* Ni(dmap)2 adsorbed on Al-terminated Ni2Al3(10-11), dmap: 1-dimethylamino-2-propoxide: rev-vdW-DF2 (remark: this method missed its lab check on binding energies) harmonic ΔG_ads at 200 °C, 10 Pa -3.90 eV, harmonic ΔG_ads at 300 °C, 10 Pa -3.60 eV, harmonic ΔG_ads at 400 °C, 10 Pa -3.30 eV
* AlH2(N(CH3)2) adsorbed on Al/Cu-terminated θ-CuAl2(101): RPBE//rev-vdW-DF2 (remark: the same calculation in rev-vdW-DF2 missed its lab check on binding energies) harmonic ΔG_ads at 200 °C, 10 Pa 0.33 eV, harmonic ΔG_ads at 300 °C, 10 Pa 0.60 eV, harmonic ΔG_ads at 400 °C, 10 Pa 0.88 eV
* cyclo[CH(SiCl3)CHCHCHCH] adsorbed on Mo/Si-terminated tetragonal MoSi2(110): rev-vdW-DF2 (remark: this method missed its lab check on binding energies; some starts fell apart, so it may be short-lived) harmonic ΔG_ads at 200 °C, 10 Pa -0.30 eV, harmonic ΔG_ads at 300 °C, 10 Pa 0.01 eV, harmonic ΔG_ads at 400 °C, 10 Pa 0.32 eV
* AlH2I* on Al-terminated NiAl(100): r²SCAN+rVV10//rev-vdW-DF2 (remark: the same calculation in rev-vdW-DF2 missed its lab check on binding energies) harmonic ΔG_ads at 200 °C, 10 Pa -1.82 eV, harmonic ΔG_ads at 300 °C, 10 Pa -1.55 eV, harmonic ΔG_ads at 400 °C, 10 Pa -1.29 eV
* dmbd adsorbed on Al/Ru-terminated RuAl(110), dmbd: 2,3-dimethylbutadiene: rev-vdW-DF2 (remark: this method missed its lab check on binding energies) harmonic ΔG_ads at 200 °C, 10 Pa -0.87 eV, harmonic ΔG_ads at 300 °C, 10 Pa -0.58 eV, harmonic ΔG_ads at 400 °C, 10 Pa -0.30 eV
* C2H2 adsorbed on Si-terminated ZrSi2(021) (axes c < a < b): r²SCAN+rVV10//rev-vdW-DF2 (remark: the same calculation in rev-vdW-DF2 missed its lab check on binding energies) harmonic ΔG_ads at 200 °C, 10 Pa -1.47 eV, harmonic ΔG_ads at 300 °C, 10 Pa -1.21 eV, harmonic ΔG_ads at 400 °C, 10 Pa -0.95 eV
* adsorbed AlF on the Al-terminated ZrAl3(110) slab in the D0₂₃ structure: optB88-vdW//rev-vdW-DF2 (remark: the same calculation in rev-vdW-DF2 missed its lab check on binding energies) harmonic ΔG_ads at 200 °C, 10 Pa -0.41 eV, harmonic ΔG_ads at 300 °C, 10 Pa -0.19 eV, harmonic ΔG_ads at 400 °C, 10 Pa 0.03 eV
* cyclo[CH(SiI3)CHCHCHCH] adsorbed on Si/Ti-terminated C54-TiSi2(131) (axes a < b < c): rev-vdW-DF2 (remark: this method missed its lab check on binding energies; some starts fell apart, so it may be short-lived) harmonic ΔG_ads at 200 °C, 10 Pa -0.88 eV, harmonic ΔG_ads at 300 °C, 10 Pa -0.57 eV, harmonic ΔG_ads at 400 °C, 10 Pa -0.26 eV
* MeCpH on Rh(100), MeCpH: 1-methylcyclopentadiene: r²SCAN+rVV10//rev-vdW-DF2 (remark: the same calculation in rev-vdW-DF2 missed its lab check on binding energies) harmonic ΔG_ads at 200 °C, 10 Pa -1.72 eV, harmonic ΔG_ads at 300 °C, 10 Pa -1.43 eV, harmonic ΔG_ads at 400 °C, 10 Pa -1.14 eV
* CH3CHO adsorbed on Ir(100): r²SCAN+rVV10//rev-vdW-DF2 (remark: the same calculation in rev-vdW-DF2 missed its lab check on binding energies; some starts fell apart, so it may be short-lived) harmonic ΔG_ads at 200 °C, 10 Pa -0.08 eV, harmonic ΔG_ads at 300 °C, 10 Pa 0.19 eV, harmonic ΔG_ads at 400 °C, 10 Pa 0.46 eV
* CH3NCHC(CH2)OH adsorbed on the (010) surface of NiSi with mixed Ni/Si termination (lattice parameters b < a < c): rev-vdW-DF2 (remark: this method missed its lab check on binding energies) harmonic ΔG_ads at 200 °C, 10 Pa -1.24 eV, harmonic ΔG_ads at 300 °C, 10 Pa -0.93 eV, harmonic ΔG_ads at 400 °C, 10 Pa -0.63 eV
* SiH2Br2* on Si-terminated Mo5Si3(110): rev-vdW-DF2 (remark: this method missed its lab check on binding energies) harmonic ΔG_ads at 200 °C, 10 Pa -0.23 eV, harmonic ΔG_ads at 300 °C, 10 Pa 0.03 eV, harmonic ΔG_ads at 400 °C, 10 Pa 0.29 eV
* cyclo[CHCHCHCHCHCHCHCH] adsorbed on Al/Cu-terminated η2-CuAl(001) (axes b < c < a): rev-vdW-DF2 (remark: this method missed its lab check on binding energies) harmonic ΔG_ads at 200 °C, 10 Pa -1.13 eV, harmonic ΔG_ads at 300 °C, 10 Pa -0.86 eV, harmonic ΔG_ads at 400 °C, 10 Pa -0.58 eV
* Ru(Me-amd)2(CO)2 adsorbed on Ru/Si-terminated CsCl-type RuSi(110), Me-amd: N,N'-dimethylacetamidinate: r²SCAN+rVV10//rev-vdW-DF2 (remark: the same calculation in rev-vdW-DF2 missed its lab check on binding energies) harmonic ΔG_ads at 200 °C, 10 Pa 0.29 eV
* Si2Cl6 adsorbed on the (010) surface of ScSi with mixed Sc/Si termination (lattice parameters c < a < b): rev-vdW-DF2 (remark: this method missed its lab check on binding energies; some starts fell apart, so it may be short-lived) harmonic ΔG_ads at 200 °C, 10 Pa -2.50 eV, harmonic ΔG_ads at 300 °C, 10 Pa -2.24 eV, harmonic ΔG_ads at 400 °C, 10 Pa -1.98 eV
* Ru(chd)(CO)3 adsorbed on Ru(10-15), chd: 1,3-cyclohexadiene: RPBE//rev-vdW-DF2 (remark: the same calculation in rev-vdW-DF2 missed its lab check on binding energies; some starts fell apart, so it may be short-lived) harmonic ΔG_ads at 200 °C, 10 Pa -0.44 eV, harmonic ΔG_ads at 300 °C, 10 Pa -0.12 eV, harmonic ΔG_ads at 400 °C, 10 Pa 0.19 eV